Relaxed structures from a DFT study of MgF2 (P42/mnm); rutile-type structure, in tension along [100]

They can include metastable forms, forms that only their symmetry keeps from distorting, and reference structures, such as a clean host or a free molecule. Many lattices were held, and may come from another functional.

The crystal (MgF2), relaxed in r2SCAN with its tensile strain held at 1% and its other strains free:
{"group": "Pnnm", "cell": {"a": 4.582, "b": 4.656, "c": 3.031}, "sites": [["F", "4g", 0.1995, 0.8052, 0.5], ["Mg", "2a", 0, 0, 0]]}

The crystal (MgF2), relaxed in r2SCAN with its tensile strain held at 2.5% and its other strains free:
{"group": "Pnnm", "cell": {"a": 4.539, "b": 4.725, "c": 3.026}, "sites": [["F", "4g", 0.2031, 0.8086, 0.5], ["Mg", "2a", 0, 0, 0]]}

The crystal (MgF2), relaxed in r2SCAN with its tensile strain held at 5% and its other strains free:
{"group": "Pnnm", "cell": {"a": 4.471, "b": 4.841, "c": 3.017}, "sites": [["F", "4g", 0.2076, 0.8125, 0.5], ["Mg", "2a", 0, 0, 0]]}

The crystal (MgF2), relaxed in r2SCAN with its tensile strain held at 7.5% and its other strains free:
{"group": "Pnnm", "cell": {"a": 4.407, "b": 4.956, "c": 3.008}, "sites": [["F", "4g", 0.2111, 0.8155, 0.5], ["Mg", "2a", 0, 0, 0]]}

The crystal (MgF2), relaxed in r2SCAN with its tensile strain held at 10% and its other strains free:
{"group": "Pnnm", "cell": {"a": 4.346, "b": 5.071, "c": 3.0}, "sites": [["F", "4g", 0.2142, 0.8185, 0.5], ["Mg", "2a", 0, 0, 0]]}

The crystal (MgF2), relaxed in r2SCAN with its tensile strain held at 12.5% and its other strains free:
{"group": "Pnnm", "cell": {"a": 4.288, "b": 5.186, "c": 2.992}, "sites": [["F", "4g", 0.2171, 0.8213, 0.5], ["Mg", "2a", 0, 0, 0]]}

The crystal (MgF2), relaxed in r2SCAN with its tensile strain held at 15% and its other strains free:
{"group": "Pnnm", "cell": {"a": 4.238, "b": 5.302, "c": 2.985}, "sites": [["F", "4g", 0.2191, 0.824, 0.5], ["Mg", "2a", 0, 0, 0]]}

The crystal (MgF2), relaxed in r2SCAN with its tensile strain held at 17.5% and its other strains free:
{"group": "Pnnm", "cell": {"a": 4.194, "b": 5.417, "c": 2.978}, "sites": [["F", "4g", 0.2204, 0.8267, 0.5], ["Mg", "2a", 0, 0, 0]]}

The crystal (MgF2), relaxed in r2SCAN with its tensile strain held at 20% and its other strains free:
{"group": "Pnnm", "cell": {"a": 4.156, "b": 5.532, "c": 2.971}, "sites": [["F", "4g", 0.2207, 0.8288, 0.5], ["Mg", "2a", 0, 0, 0]]}

The crystal (MgF2), relaxed in r2SCAN with its tensile strain held at 22.5% and its other strains free:
{"group": "Pnnm", "cell": {"a": 4.121, "b": 5.647, "c": 2.963}, "sites": [["F", "4g", 0.2217, 0.8322, 0.5], ["Mg", "2a", 0, 0, 0]]}

The crystal (MgF2), relaxed in r2SCAN with its tensile strain held at 30% and its other strains free:
{"group": "Pnnm", "cell": {"a": 4.044, "b": 5.993, "c": 2.942}, "sites": [["F", "4g", 0.2225, 0.8427, 0.5], ["Mg", "2a", 0, 0, 0]]}

The crystal (MgF2), relaxed in r2SCAN with its tensile strain held at 25% and its other strains free:
{"group": "Pnnm", "cell": {"a": 4.091, "b": 5.763, "c": 2.956}, "sites": [["F", "4g", 0.2225, 0.836, 0.5], ["Mg", "2a", 0, 0, 0]]}

The crystal (MgF2), relaxed in r2SCAN with its tensile strain held at 32.5% and its other strains free:
{"group": "Pnnm", "cell": {"a": 4.023, "b": 6.108, "c": 2.936}, "sites": [["F", "4g", 0.2227, 0.8465, 0.5], ["Mg", "2a", 0, 0, 0]]}

The crystal (MgF2), relaxed in r2SCAN with its tensile strain held at 27.5% and its other strains free:
{"group": "Pnnm", "cell": {"a": 4.065, "b": 5.878, "c": 2.949}, "sites": [["F", "4g", 0.2228, 0.8395, 0.5], ["Mg", "2a", 0, 0, 0]]}

The crystal (MgF2), relaxed in PBEsol with its tensile strain held at 1% and its other strains free:
{"group": "Pnnm", "cell": {"a": 4.604, "b": 4.679, "c": 3.052}, "sites": [["F", "4g", 0.1985, 0.805, 0.5], ["Mg", "2a", 0, 0, 0]]}

The crystal (MgF2), relaxed in PBEsol with its tensile strain held at 2.5% and its other strains free:
{"group": "Pnnm", "cell": {"a": 4.563, "b": 4.748, "c": 3.047}, "sites": [["F", "4g", 0.2015, 0.8079, 0], ["Mg", "2b", 0, 0, 0.5]]}

The crystal (MgF2), relaxed in PBEsol with its tensile strain held at 5% and its other strains free:
{"group": "Pnnm", "cell": {"a": 4.496, "b": 4.864, "c": 3.037}, "sites": [["F", "4g", 0.2055, 0.8116, 0.5], ["Mg", "2a", 0, 0, 0]]}

The crystal (MgF2), relaxed in PBEsol with its tensile strain held at 7.5% and its other strains free:
{"group": "Pnnm", "cell": {"a": 4.43, "b": 4.98, "c": 3.029}, "sites": [["F", "4g", 0.2089, 0.8146, 0.5], ["Mg", "2a", 0, 0, 0]]}

The crystal (MgF2), relaxed in PBEsol with its tensile strain held at 10% and its other strains free:
{"group": "Pnnm", "cell": {"a": 4.368, "b": 5.096, "c": 3.021}, "sites": [["F", "4g", 0.2119, 0.8175, 0], ["Mg", "2b", 0, 0, 0.5]]}

The crystal (MgF2), relaxed in PBEsol with its tensile strain held at 12.5% and its other strains free:
{"group": "Pnnm", "cell": {"a": 4.31, "b": 5.212, "c": 3.013}, "sites": [["F", "4g", 0.2146, 0.8202, 0.5], ["Mg", "2a", 0, 0, 0]]}

The crystal (MgF2), relaxed in PBEsol with its tensile strain held at 15% and its other strains free:
{"group": "Pnnm", "cell": {"a": 4.261, "b": 5.327, "c": 3.005}, "sites": [["F", "4g", 0.2161, 0.8223, 0.5], ["Mg", "2a", 0, 0, 0]]}

The crystal (MgF2), relaxed in PBEsol with its tensile strain held at 17.5% and its other strains free:
{"group": "Pnnm", "cell": {"a": 4.214, "b": 5.443, "c": 2.997}, "sites": [["F", "4g", 0.2183, 0.8261, 0.5], ["Mg", "2a", 0, 0, 0]]}

The crystal (MgF2), relaxed in PBEsol with its tensile strain held at 20% and its other strains free:
{"group": "Pnnm", "cell": {"a": 4.175, "b": 5.559, "c": 2.989}, "sites": [["F", "4g", 0.2195, 0.8295, 0.5], ["Mg", "2a", 0, 0, 0]]}

The crystal (MgF2), relaxed in PBEsol with its tensile strain held at 22.5% and its other strains free:
{"group": "Pnnm", "cell": {"a": 4.144, "b": 5.675, "c": 2.981}, "sites": [["F", "4g", 0.22, 0.8327, 0.5], ["Mg", "2a", 0, 0, 0]]}

The crystal (MgF2), relaxed in PBEsol with its tensile strain held at 27.5% and its other strains free:
{"group": "Pnnm", "cell": {"a": 4.097, "b": 5.906, "c": 2.965}, "sites": [["F", "4g", 0.2201, 0.8395, 0.5], ["Mg", "2a", 0, 0, 0]]}

The crystal (MgF2), relaxed in PBEsol with its tensile strain held at 30% and its other strains free:
{"group": "Pnnm", "cell": {"a": 4.08, "b": 6.022, "c": 2.958}, "sites": [["F", "4g", 0.22, 0.8428, 0.5], ["Mg", "2a", 0, 0, 0]]}

The crystal (MgF2), relaxed in PBEsol with its tensile strain held at 25% and its other strains free:
{"group": "Pnnm", "cell": {"a": 4.118, "b": 5.791, "c": 2.973}, "sites": [["F", "4g", 0.2201, 0.8358, 0.5], ["Mg", "2a", 0, 0, 0]]}

The crystal (MgF2), relaxed in RPBE with its tensile strain held at 1% and its other strains free:
{"group": "Pnnm", "cell": {"a": 4.746, "b": 4.818, "c": 3.12}, "sites": [["F", "4g", 0.1968, 0.8053, 0.5], ["Mg", "2a", 0, 0, 0]]}

The crystal (MgF2), relaxed in RPBE with its tensile strain held at 2.5% and its other strains free:
{"group": "Pnnm", "cell": {"a": 4.711, "b": 4.889, "c": 3.114}, "sites": [["F", "4g", 0.1986, 0.8074, 0.5], ["Mg", "2a", 0, 0, 0]]}

The crystal (MgF2), relaxed in RPBE with its tensile strain held at 5% and its other strains free:
{"group": "Pnnm", "cell": {"a": 4.655, "b": 5.009, "c": 3.103}, "sites": [["F", "4g", 0.2014, 0.8107, 0.5], ["Mg", "2a", 0, 0, 0]]}

The crystal (MgF2), relaxed in RPBE with its tensile strain held at 7.5% and its other strains free:
{"group": "Pnnm", "cell": {"a": 4.603, "b": 5.128, "c": 3.093}, "sites": [["F", "4g", 0.2038, 0.814, 0.5], ["Mg", "2a", 0, 0, 0]]}

The crystal (MgF2), relaxed in RPBE with its tensile strain held at 10% and its other strains free:
{"group": "Pnnm", "cell": {"a": 4.561, "b": 5.247, "c": 3.083}, "sites": [["F", "4g", 0.2052, 0.8171, 0.5], ["Mg", "2a", 0, 0, 0]]}

The crystal (MgF2), relaxed in RPBE with its tensile strain held at 12.5% and its other strains free:
{"group": "Pnnm", "cell": {"a": 4.523, "b": 5.366, "c": 3.073}, "sites": [["F", "4g", 0.2067, 0.8208, 0.5], ["Mg", "2a", 0, 0, 0]]}

The crystal (MgF2), relaxed in RPBE with its tensile strain held at 15% and its other strains free:
{"group": "Pnnm", "cell": {"a": 4.493, "b": 5.486, "c": 3.062}, "sites": [["F", "4g", 0.2075, 0.8244, 0.5], ["Mg", "2a", 0, 0, 0]]}

The crystal (MgF2), relaxed in RPBE with its tensile strain held at 17.5% and its other strains free:
{"group": "Pnnm", "cell": {"a": 4.473, "b": 5.605, "c": 3.051}, "sites": [["F", "4g", 0.2072, 0.8278, 0.5], ["Mg", "2a", 0, 0, 0]]}

The crystal (MgF2), relaxed in RPBE with its tensile strain held at 20% and its other strains free:
{"group": "Pnnm", "cell": {"a": 4.465, "b": 5.724, "c": 3.041}, "sites": [["F", "4g", 0.207, 0.8322, 0.5], ["Mg", "2a", 0, 0, 0]]}

The crystal (MgF2), relaxed in RPBE with its tensile strain held at 25% and its other strains free:
{"group": "Pnnm", "cell": {"a": 4.471, "b": 5.963, "c": 3.023}, "sites": [["F", "4g", 0.2048, 0.8403, 0.5], ["Mg", "2a", 0, 0, 0]]}

The crystal (MgF2), relaxed in RPBE with its tensile strain held at 22.5% and its other strains free:
{"group": "Pnnm", "cell": {"a": 4.463, "b": 5.844, "c": 3.031}, "sites": [["F", "4g", 0.2059, 0.8359, 0.5], ["Mg", "2a", 0, 0, 0]]}
